Q: What does r²SCAN+rVV10 give for the band of the symmetric C-H stretch of CH3 bonded to N (4 modes per cell) at the reacting site after the step Hf(NMe2)4 → Hf(NMe2)3* + NMe2* on clean Ru(0001) surface (slab model with a cell area of 1.0 nm²) (remark: not checked against measurements; the product may have lower forms)?
A: The absolute IR intensity A per cell (E-field perpendicular to the surface) is 65 km/mol.

Task: estimate the PBEsol on HSE06 geometries result for N-site As paired with Ga-site Sc in wurtzite GaN (charge +2, spin 1, about Cs symmetry, nucleus: As with 3 Ga at 2.39 to 2.41 Å and 1 Sc at 2.52 Å, part of the defect and with the most spin) (remark: the isotropic part lacks core polarization; in a test radical the isotropic part was over 25% off the all-electron value).
Answer: isotropic hyperfine coupling to arsenic-75 -7.89 MHz and ⁷⁵As dipolar hyperfine coupling A_dip (A∥ = A_iso + 2A_dip) -63.2 MHz

Task: estimate the DD-PBE0 on HSE06 geometries result for O-site N paired with Hf-site Ta in ordered Hf0.5Zr0.5O2 (space group No. 7) (polar orthorhombic phase, Hf and Zr in alternate (001) planes, charge -1, spin 1/2, on the O site with 2 Hf and 2 Zr at a mean 2.19 Å, about C1 symmetry, nucleus: Zr with 6 O at 2.07 to 2.28 Å and 1 N at 2.09 Å, 3.42 Å from the atom with the most spin) (remark: hardly checked against measurements for such a metal; the isotropic part is numerically unsure by about 3 MHz; the isotropic part lacks core polarization).
Answer: ⁹¹Zr isotropic hyperfine coupling constant -7.10 MHz

Q: What does r2SCAN give for a Zn atom (bonded to 5 O; to 6 O without the defect; 3.41 Å from the defect) at interstitial H (charge -1; as a hydroxyl; nearest metals Zn at 2.2 Å, Zn at 2.4 Å, Zn at 2.5 Å, Zn at 2.5 Å and Zn at 2.6 Å) in amorphous In-Zn oxide (In:Zn = 1:2) (remark: not checked against measurements; a learned potential made the glass; it may ionize in a larger cell; metals trap two of the electrons, and in HSE06 such forms are almost never as stable as charge +1; includes a lasting rearrangement of the glass; without the cell's charged background, about 0.2 eV higher per unit of positive charge; with the core hole its sign may differ)?
A: The Zn 1s BE shift (initial state only) vs. mean Zn BE of the defect-free film is 0.36 eV and the initial-state Zn 1s core-level binding energy shift relative to the same atom in the defect-free structure is 0.40 eV.

Task: estimate the HSE06 result for Ti-site Ni in antiferrodistortive SrTiO3 (spin-polarized, total moment 0 μB at charge state 0 and 1 μB at charge state -1) (remark: one charge is never the lowest (negative U); depends on the cell's size; may include a distortion of the host itself).
Answer: configuration coordinate displacement ΔQ for the 0/-1 transition 2.22 amu^½ Å and max. atomic displacement, 0/-1 0.21 Å

Task: estimate the RPBE result for diffusion of the pair of substitutional Cl and a vacancy on Al sites along the (211) twin boundary in θ-CuAl2 (remark: not checked against measurements; a lower path may exist).
Answer: energy barrier to migration along [01-1] 1.03 eV, migration barrier in the plane, perpendicular to [01-1] 1.03 eV, migration barrier along the easiest direction, referenced to bulk -0.07 eV and migration barrier in the easiest direction minus the bulk's, plus the segregation energy -0.58 eV

Task: estimate the ωB97X-D3(BJ) result for an intermediate formed when MoBr4 undergoes gas-phase ligand exchange with BCl3 to yield MoBr3Cl and BBrCl2 (spin triplet, original bonds retained alongside the new ones).
Answer: separation of the boron and bromine atoms between which the reaction forms a bond 2.31 Å and Mayer bond order for the boron–bromine bond established in the course of the reaction 0.54

Q: What does PBEsol give for the band of the Ge-S stretch of SH bonded to Ge (2 modes per cell) at the reacting site before the step S-H* + SiMe3(NMe2) → S-SiMe3* + HNMe2 on Ge(100)-(2×1) surface made up of H–Ge–Ge–SH dimers with all SH groups on one side of the row (slab model with a cell area of 1.3 nm²) (remark: not checked against measurements; rough, from few k-points)?
A: The sum of the two in-plane components of the infrared intensity per cell is 12 km/mol.

Q: What does r²SCAN ΔSCF give for Hf-site Ta paired with Hf-site Zr in m-HfO2 (charge +1, atom: O with 1 Ta at 2.05 Å, 2 Hf at 2.19 to 2.29 Å and 1 Zr at 2.33 Å, 2.1 Å from the defect) (remark: such values missed their lab check)?
A: The O 1s core-level shift relative to the same site in the perfect crystal is 0.38 eV, the O 1s core-level shift with respect to the site-averaged pristine bulk value is 0.63 eV, the initial-state O 1s binding-energy shift with respect to the corresponding site in the pristine crystal is 0.52 eV and the final-state contribution to the O 1s core-level shift relative to the same site in the perfect crystal is -0.14 eV.

Q: What does ωB97M-V//ωB97X-D3(BJ) give for the reactant complex of the gas-phase abstraction Rh(EtCp)(chd) + OH → Rh(cyclo[C(CH2CH2)CHCHCHCH])(chd) + H2O (doublet; chd: 1,3-cyclohexadiene) (remark: not checked against measurements)?
A: The enthalpy relative to the separated reactants at 298 K is -72.6 kJ mol⁻¹.

Task: estimate the r²SCAN+rVV10 result for a single Y adatom on clean AlN(10-10) (remark: this method missed its lab check on barriers).
Answer: minimum activation energy for surface diffusion by hopping 0.820 eV and hopping barrier in the direction with the second-lowest diffusion barrier 2.689 eV

Task: estimate the DD-r²SCAN result for O-site F paired with interstitial H in wurtzite ZnO (spin-polarized, total moment 1 μB at charge state +1 and 0 μB at charge state 0) (remark: one charge is never the lowest (negative U); the pair isn't bound at some charges).
Answer: donor level (0/+) above Ev 1.57 eV and donor ionization energy (0/+) 1.78 eV